DFT results

Formula, Space group, Case, Theory, Remark, Isotropic ²⁹Si hyperfine coupling a [MHz], Axial ²⁹Si hyperfine coupling b (A∥ = a + 2b) [MHz]
β-Si3N4, -, "point defect Nb_Si, charge -1, spin 1, about Cs symmetry, nucleus: Si with 4 N at 1.66 to 1.76 Å, 3.03 Å from the atom with the most spin, mean of 2 alike", r²SCAN on HSE06 geometries, the isotropic part lacks core polarization, -17.1, -0.91
4H-SiC, -, "Sc_Si-O_i, 4H polytype, charge +1, spin 1, on the quasi-cubic site of Si, about C1 symmetry, nucleus: Si with 1 O at 1.68 Å and 3 C at 1.84 to 1.86 Å, 2.63 Å from the atom with the most spin", r²SCAN on HSE06 geometries, the ground state is unsure; the isotropic part lacks core polarization, -17.2, -1.98
diamond cubic Si, -, "Pt_Si-Sb_Si, charge 0, spin 1/2, about Cs symmetry, nucleus: Si with 4 Si at 2.35 to 2.36 Å, 5.91 Å from the atom with the most spin, mean of 2 alike", PBEsol on HSE06 geometries, the isotropic part lacks core polarization, -25.3, -3.43
zircon-type HfSiO4, -, "P_Si-V_O, charge 0, spin 1/2, about Cs symmetry, nucleus: Si with 4 O at 1.62 to 1.63 Å, 3.59 Å from the atom with the most spin", DD-PBE0 on HSE06 geometries, this charge is never the stable one; the isotropic part lacks core polarization, -39.0, -1.13
zinc-blende SiGe, F-43m, "Hg on Si's site, an ordered alloy, charge -1, spin 1/2, about Cs symmetry, nucleus: Si with 4 Ge at 2.38 to 2.41 Å, 6.2 Å from the atom with the most spin", HSE06 hybrid DFT, sensitive to the k-mesh; the isotropic part lacks core polarization, -10.3, -3.15
α-quartz SiO2, P3221, "Mg on Si's site next to interstitial Li, charge +1, spin 1, about C2 symmetry, nucleus: Si with 4 O at 1.59 to 1.68 Å, 1.68 Å from the atom with the most spin, mean of 2 alike", r²SCAN on HSE06 geometries, the ground state is unsure; the isotropic part lacks core polarization, 17.0, -0.33